First-principles data

Formula	Space group	Case	Theory	Remark	Result
TaAs	#109	freestanding nanowire (growth direction [110], diameter 1.28 nm), 36 atoms per unit cell, composition Ta₁₈As₁₈, T = 300 K, transport along the wire axis	PBEsol on rescaled r²SCAN geometries	not checked against measurements; partly reconstructed from the ideal cut; the k-mesh may miscount a channel	ballistic electrical conductance for a chemical potential shift of -0.2 eV 4.75 G₀; ballistic electrical conductance for a chemical potential shift of -0.1 eV 4.44 G₀; ballistic electrical conductance for a chemical potential shift of +0.1 eV 4.26 G₀; ballistic electrical conductance for a chemical potential shift of +0.2 eV 3.55 G₀
vapor-phase conversion of Ir(acac)(CO)₂ into IrH₂(acac)(CO)₂ by oxidative addition of H₂	-	acac: acetylacetonate	ωB97X-D3(BJ)	-	298 K reaction entropy at 1 bar -102.9 J/(mol K); ΔZPE_rxn 18.1 kJ mol⁻¹
Si(100)-(2×1), with one F on each dimer atom	-	one impact of a neutral 25 eV Ar atom, incident along the normal, on a line that passes 1.31 Å from Si 2.5 Å below the top and 0.63 Å from Si 3.9 Å below the top, slab at 0 K, depths below the host's highest atom, negative above it	r²SCAN molecular dynamics	one trajectory, not a mean	instantaneous separation r between the projectile and its nearest neighbour at 524.6 fs 2.55 Å
Sn adatom on a free-standing 1T-HfS₂ monolayer with a nearest-neighbour S divacancy across the layer, one vacancy in the top and one in the bottom face	-	-	rev-vdW-DF2 on r²SCAN+rVV10 geometries	the same calculation in r2SCAN+rVV10 missed its lab check; may not be converged	binding energy at the most stable site, relative to the free atom (positive = bound) 3.01 eV; E_TS − E_free atom for penetration through the sheet -2.14 eV; ΔE_min (ref. adatom on pristine sheet) -0.76 eV; transition-state energy for passing through the sheet, relative to an adatom on the pristine sheet 0.11 eV
amorphous Si2N2O with 1.7 NH2, 3.4 OH and 3.4 NH per nm²	-	reaction NH2* + H2O2 → OOH* + NH3 (surface group's replacement), in-plane supercell area 1.18 nm²	transition-state theory on HSE06-D3(BJ)//r²SCAN+rVV10	not checked against measurements; its edge-sharing tetrahedra may be unusually reactive; one patch of a glass that a learned potential made	log10 of the surface reaction rate constant in s⁻¹, starting from the adsorbed state, at 300 °C 3.9; log10 of the surface reaction rate constant in s⁻¹, starting from the adsorbed state, at 400 °C 4.9
CNH₂(a) → CNH(a) + H(a) on the Mo(110) facet	-	-	optB88-vdW//rev-vdW-DF2	not checked against measurements	reaction energy relative to isolated adsorbed species, without coadsorbate interactions -0.62 eV
Si₃Ge:Sb (P-4m2, 4.17% of Si sites, [Sb] = 1.5×10²¹ cm⁻³)	-	ordered alloy, periodic array of neutral dopants, site beside 2 Si and 2 Ge, at the undoped r2SCAN lattice, site symmetry mm2, no spin-orbit coupling	HSE06 on r²SCAN geometries	this method missed its lab check; another form is close in energy, and other methods may prefer it; the sampled k-points may miss some valleys	optical effective mass of the undoped host with the same number of electrons added in a jellium background 0.438 m_0; intraband plasma frequency of the pure host at equal electron doping with a homogeneous neutralizing background 2.18 eV
gas-phase reaction SiH2I2 → SiHI2 + H	-	-	PBE0-D3(BJ)	-	reactant Si-H distance to the leaving group 1.477 Å; total Wiberg-Mayer bond index to the leaving ligand 0.91; compliance-based force constant of the bond that breaks 291 N/m; atoms-in-molecules (AIM) charge on the leaving ligand in the reactant -0.64 e; unrelaxed electronic dissociation energy 360 kJ mol⁻¹
3R-MoS2	R3m	P on Mo's site	DD-RSH-CAM	-	closest phosphorus–sulfur distance, charge state 0 2.18 Å; off-center distance of the P dopant, charge state 0 0.63 Å; closest phosphorus–sulfur distance, charge state -1 2.20 Å; off-center distance of the P dopant, charge state -1 0.60 Å
GaInZnO₄	#160	Fe(Ga) center, ordered structure, charge state +1, 4 unpaired electrons, free-carrier scattering neglected, defect concentration 1 × 10²⁰ cm⁻³	PBEsol (partly with r²SCAN force constants) + T-matrix and Boltzmann transport	the same calculation in r2SCAN missed its lab check on dopants that give free carriers; the defect's scattering is probably a little low; leaves out scattering by the defect's spin or reorientation; the change in the bonds probably reaches beyond the atoms calculated; the real, disordered material conducts heat much less well	κ_L (⊥ c, 300 K) 24.4 W/mK; c-axis lattice thermal conductivity κ_L at room temperature 18.2 W/mK
gaseous CoCp(CO)(N2)⁻	-	doublet, anion of: carbonyl(cyclopentadienyl)(dinitrogen)cobalt	ωB97X-D3(BJ)	the ion is at best metastable	Hirshfeld fragment spin population ρ_spin of the carbonyl ligand -0.30; Hirshfeld spin population on the dinitrogen ligand -0.19
tungstenite (WS₂)	#194	Ag(W) center	r²SCAN+rVV10	this charge state isn't settled	closest silver–sulfur distance, charge state +1 2.39 Å; off-center distance of the Ag dopant, charge state +1 0.36 Å